First-principles data

compound & space group & theory & formation energy [eV per atom] \\
\hline
BaZnAlSi$_{2}$ & I$\bar{4}$m2, tetragonal & r2SCAN+SOC & -0.29 \\
HfSe$_{5}$ & Cmcm, orthorhombic & r2SCAN+D3(BJ)-ATM+SOC & -0.75 \\